Formula	Symmetry	Functional	Remark	Result
trigonal MgZrPt$_2$Al$_2$	P-3m1, No. 164	r²SCAN	-	elastic constant C$_{11}$ 263 GPa; elastic constant C$_{12}$ 133 GPa; elastic constant C$_{13}$ 91.0 GPa; elastic constant C$_{33}$ 176 GPa; elastic constant C$_{44}$ 41.9 GPa; elastic constant C$_{14}$ -2.7 GPa
tetragonal Ti$_5$NbBi$_2$	I4/mmm, No. 139	r²SCAN	-	elastic constant C$_{11}$ 196 GPa; elastic constant C$_{12}$ 61.1 GPa; elastic constant C$_{13}$ 72.7 GPa; elastic constant C$_{33}$ 227 GPa; elastic constant C$_{44}$ 53.4 GPa; elastic constant C$_{66}$ 42.4 GPa
KNd(SO4)2·H2O	P21/c	r²SCAN	-	elastic constant C$_{44}$ 19.7 GPa; elastic constant C$_{55}$ 26.9 GPa; elastic constant C$_{66}$ 21.1 GPa; elastic constant C$_{15}$ 5.3 GPa; elastic constant C$_{25}$ 10.9 GPa; elastic constant C$_{35}$ 6.4 GPa
tetragonal ScTaFeCo	P4mm, No. 99	r²SCAN	-	elastic constant C$_{11}$ 258 GPa; elastic constant C$_{12}$ 76.8 GPa; elastic constant C$_{13}$ 89.8 GPa; elastic constant C$_{33}$ 242 GPa; elastic constant C$_{44}$ 69.6 GPa; elastic constant C$_{66}$ 66.5 GPa
monoclinic SrTi(AsO$_4$)$_2$	C2/m, No. 12	r²SCAN	-	elastic constant C$_{44}$ 56.0 GPa; elastic constant C$_{55}$ 42.2 GPa; elastic constant C$_{66}$ 44.7 GPa; elastic constant C$_{15}$ -20.5 GPa; elastic constant C$_{25}$ -19.1 GPa; elastic constant C$_{35}$ -12.2 GPa
trigonal BaFeRhO$_6$	P312, No. 149	r2SCAN+U	-	elastic constant C$_{11}$ 192 GPa; elastic constant C$_{12}$ 95.3 GPa; elastic constant C$_{13}$ 57.1 GPa; elastic constant C$_{33}$ 113 GPa; elastic constant C$_{44}$ 34.3 GPa; elastic constant C$_{15}$ -16.3 GPa
Mg5Sb	Cmmm	r²SCAN	-	elastic constant C$_{44}$ 22.3 GPa; elastic constant C$_{55}$ 33.4 GPa; elastic constant C$_{66}$ 17.8 GPa
monoclinic SrAu$_4$Ge$_2$	C2/m, No. 12	r²SCAN	-	elastic constant C$_{11}$ 108 GPa; elastic constant C$_{12}$ 79.9 GPa; elastic constant C$_{13}$ 73.8 GPa; elastic constant C$_{22}$ 84.9 GPa; elastic constant C$_{23}$ 58.7 GPa; elastic constant C$_{33}$ 109 GPa
Ni2Zn2Ga	C2/m	r²SCAN	-	elastic constant C$_{46}$ -30.5 GPa
monoclinic NiPtS$_4$	P2/m, No. 10	r2SCAN+rVV10	-	elastic constant C$_{44}$ 8.5 GPa; elastic constant C$_{55}$ 6.5 GPa; elastic constant C$_{66}$ 63.5 GPa; elastic constant C$_{15}$ 1.9 GPa; elastic constant C$_{25}$ -1.8 GPa; elastic constant C$_{35}$ 0.5 GPa
monoclinic Rb$_5$PuO$_6$	C2/m, No. 12	r²SCAN	-	elastic constant C$_{11}$ 71.4 GPa; elastic constant C$_{12}$ 29.1 GPa; elastic constant C$_{13}$ 21.9 GPa; elastic constant C$_{22}$ 63.5 GPa; elastic constant C$_{23}$ 9.0 GPa; elastic constant C$_{33}$ 73.4 GPa
monoclinic SnIrSe	P2$_1$/c, No. 14	r²SCAN	-	elastic constant C$_{11}$ 233 GPa; elastic constant C$_{12}$ 82.9 GPa; elastic constant C$_{13}$ 71.3 GPa; elastic constant C$_{22}$ 270 GPa; elastic constant C$_{23}$ 67.1 GPa; elastic constant C$_{33}$ 240 GPa
monoclinic Y$_4$Sb$_2$AsS	P2/m, No. 10	r2SCAN+rVV10	-	elastic constant C$_{11}$ 137 GPa; elastic constant C$_{12}$ 38.0 GPa; elastic constant C$_{13}$ 53.5 GPa; elastic constant C$_{22}$ 137 GPa; elastic constant C$_{23}$ 53.5 GPa; elastic constant C$_{33}$ 126 GPa
ScZrCu2	Pm	r²SCAN	-	elastic constant C$_{46}$ -1.0 GPa
tetragonal Ru$_4$Rh$_4$Pt	I4/mmm, No. 139	r²SCAN	-	elastic constant C$_{11}$ 549 GPa; elastic constant C$_{12}$ 146 GPa; elastic constant C$_{13}$ 207 GPa; elastic constant C$_{33}$ 494 GPa; elastic constant C$_{44}$ 224 GPa; elastic constant C$_{66}$ 144 GPa
trigonal Ti$_{10}$GeSb$_6$	P-31m, No. 162	r²SCAN	-	elastic constant C$_{11}$ 227 GPa; elastic constant C$_{12}$ 87.7 GPa; elastic constant C$_{13}$ 58.9 GPa; elastic constant C$_{33}$ 241 GPa; elastic constant C$_{44}$ 54.8 GPa; elastic constant C$_{15}$ 14.8 GPa
monoclinic Na$_2$Ba$_2$B$_{10}$O$_{17}$(OH)$_2$	C2, No. 5	r²SCAN	-	elastic constant C$_{44}$ 10.4 GPa; elastic constant C$_{55}$ 59.5 GPa; elastic constant C$_{66}$ 63.6 GPa; elastic constant C$_{15}$ -13.5 GPa; elastic constant C$_{25}$ -0.6 GPa; elastic constant C$_{35}$ -2.8 GPa
tetragonal Sc$_3$SiN	P4/mbm, No. 127	r²SCAN	-	elastic constant C$_{11}$ 232 GPa; elastic constant C$_{12}$ 69.1 GPa; elastic constant C$_{13}$ 74.3 GPa; elastic constant C$_{33}$ 212 GPa; elastic constant C$_{44}$ 75.5 GPa; elastic constant C$_{66}$ 83.8 GPa
foordite (SnNb$_2$O$_6$)	-	r²SCAN	-	elastic constant C$_{11}$ 199 GPa; elastic constant C$_{12}$ 85.1 GPa; elastic constant C$_{13}$ 65.2 GPa; elastic constant C$_{22}$ 201 GPa; elastic constant C$_{23}$ 80.8 GPa; elastic constant C$_{33}$ 187 GPa
C30H26Cu3N4O10	P-1	r2SCAN+rVV10	-	elastic constant C$_{11}$ 33.1 GPa; elastic constant C$_{12}$ 9.4 GPa; elastic constant C$_{13}$ 10.7 GPa; elastic constant C$_{22}$ 14.7 GPa; elastic constant C$_{23}$ 7.0 GPa; elastic constant C$_{33}$ 13.3 GPa
monoclinic Ag$_5$BiSe$_4$	C2/m, No. 12	r²SCAN	elastically unstable	elastic constant C$_{11}$ 103 GPa; elastic constant C$_{12}$ 38.0 GPa; elastic constant C$_{13}$ 52.3 GPa; elastic constant C$_{22}$ 46.8 GPa; elastic constant C$_{23}$ 27.8 GPa; elastic constant C$_{33}$ 65.5 GPa
tetragonal NbFe$_2$Pt$_9$	P4/mmm, No. 123	r²SCAN	-	elastic constant C$_{11}$ 353 GPa; elastic constant C$_{12}$ 202 GPa; elastic constant C$_{13}$ 205 GPa; elastic constant C$_{33}$ 347 GPa; elastic constant C$_{44}$ 126 GPa; elastic constant C$_{66}$ 124 GPa
hexagonal Mg$_3$Rh$_2$CuIn$_3$	P-62m, No. 189	r²SCAN	-	elastic constant C$_{11}$ 161 GPa; elastic constant C$_{12}$ 79.7 GPa; elastic constant C$_{13}$ 64.5 GPa; elastic constant C$_{33}$ 108 GPa; elastic constant C$_{44}$ 38.5 GPa
orthorhombic NiPdTe	Pnma, No. 62	r²SCAN	-	elastic constant C$_{44}$ 30.7 GPa; elastic constant C$_{55}$ 55.9 GPa; elastic constant C$_{66}$ 32.0 GPa
Sc6RuBi2	P-62m	r²SCAN	-	elastic constant C$_{11}$ 122 GPa; elastic constant C$_{12}$ 56.8 GPa; elastic constant C$_{13}$ 49.9 GPa; elastic constant C$_{33}$ 113 GPa; elastic constant C$_{44}$ 51.7 GPa
tetragonal K$_2$SrP$_4$O$_{12}$	I-4, No. 82	r²SCAN	-	elastic constant C$_{16}$ -2.3 GPa
CuSnF6	C2/c	r²SCAN	-	elastic constant C$_{44}$ 24.9 GPa; elastic constant C$_{55}$ 42.0 GPa; elastic constant C$_{66}$ 20.5 GPa; elastic constant C$_{15}$ 4.6 GPa; elastic constant C$_{25}$ 6.5 GPa; elastic constant C$_{35}$ 18.1 GPa
orthorhombic Nb$_6$MoIr	Amm2, No. 38	r²SCAN	-	elastic constant C$_{11}$ 313 GPa; elastic constant C$_{12}$ 140 GPa; elastic constant C$_{13}$ 193 GPa; elastic constant C$_{22}$ 362 GPa; elastic constant C$_{23}$ 135 GPa; elastic constant C$_{33}$ 320 GPa
Co3Zn2Ge	C2/m	r²SCAN	-	elastic constant C$_{46}$ -27.9 GPa
monoclinic Pd$_3$Cu$_7$	C2/m, No. 12	r²SCAN	-	elastic constant C$_{11}$ 263 GPa; elastic constant C$_{12}$ 143 GPa; elastic constant C$_{13}$ 104 GPa; elastic constant C$_{22}$ 216 GPa; elastic constant C$_{23}$ 151 GPa; elastic constant C$_{33}$ 255 GPa
monoclinic La$_4$Bi$_3$Se	P2/c, No. 13	r2SCAN+rVV10	-	elastic constant C$_{44}$ 48.4 GPa; elastic constant C$_{55}$ 48.7 GPa; elastic constant C$_{66}$ 34.3 GPa; elastic constant C$_{15}$ -20.8 GPa; elastic constant C$_{25}$ 20.1 GPa; elastic constant C$_{35}$ 0.1 GPa
monoclinic Y$_2$IrSi	P2$_1$/m, No. 11	r²SCAN	-	elastic constant C$_{11}$ 141 GPa; elastic constant C$_{12}$ 90.6 GPa; elastic constant C$_{13}$ 72.0 GPa; elastic constant C$_{22}$ 128 GPa; elastic constant C$_{23}$ 78.9 GPa; elastic constant C$_{33}$ 125 GPa